PBEsol gives monoclinic ordered PdTe0.5Se1.5 (space group P21) an E_f of -0.3 eV/atom.
PBE predicts that tetragonal Ba2CaOPb (space group P4/mmm) has an E_f of -1.4 eV/atom.